Simulation summary

compound; symmetry; system; theory; remark; result
monoclinic HfO2; No. 14; Rh interstitial defect (Rh_i), charge +1, atom: Rh with 4 O at 2.04 Å and 2 Hf at 2.51 Å, part of the defect; PBEsol ΔSCF on r²SCAN geometries; such values missed their lab check, which had only other elements; Rh 3d core-level shift with respect to Rh_Hf in the -1 charge state -0.98 eV
ordered Hf0.5Zr0.5O2; No. 7; Rh at the Hf position (Rh_Hf), polar orthorhombic phase, Hf and Zr in alternate (001) planes, charge -3, atom: Rh with 4 O at 2.00 to 2.08 Å and 2 Zr at 2.74 to 2.85 Å, part of the defect; r²SCAN ΔSCF; such values missed their lab check, which had only other elements; "Rh 3d core-level shift with respect to Rh_Hf in the -1 charge state -2.46 eV; initial-state contribution to the Rh 3d core-level shift relative to substitutional Rh on the Hf site in charge state -1 -2.25 eV; final-state screening term in ΔEB(Rh 3d) relative to Rh_Hf(q = -1) -0.21 eV"